Simulation summary

Q: What does PBEsol give for MgMoPt6 intermetallic in P4/mmm?
A: The elastic stiffness c33 is 348.1 GPa, the elastic stiffness c44 is 132.9 GPa, the Hill-averaged Poisson ratio is 0.304, the aggregate compressional wave velocity VP is 4.699 km s⁻¹, the polycrystalline transverse sound velocity is 2.493 km s⁻¹ and the ΘD (elastic) is 336.4 K.

Q: What does HSE06 give for NiInBi intermetallic in P6_3mc?
A: The elastic stiffness c33 is 103.6 GPa, the elastic stiffness c44 is 28.06 GPa, the Hill-averaged Poisson ratio is 0.338, the aggregate compressional wave velocity VP is 3.258 km s⁻¹, the polycrystalline transverse sound velocity is 1.611 km s⁻¹ and the ΘD (elastic) is 192.2 K.

Q: What does PBEsol give for Rh2CuAl2 in P3m1?
A: The elastic stiffness c33 is 300.0 GPa, the elastic stiffness c44 is 34.95 GPa, the Drude plasma energy ħω_p averaged over directions is 4.272 eV, the in-plane Drude plasma frequency is 4.654 eV, the c-axis Drude plasma frequency is 3.383 eV and the ρ × λ (directional average) is 14.97 10⁻¹⁶ Ω m².

Q: What does AM05 give for RbLiMoO4 in I-4?
A: The elastic stiffness c33 is 23.34 GPa, the elastic stiffness c44 is 7.73 GPa, the Hill-averaged Poisson ratio is 0.277, the aggregate compressional wave velocity VP is 3.307 km s⁻¹, the polycrystalline transverse sound velocity is 1.838 km s⁻¹ and the ΘD (elastic) is 229.0 K.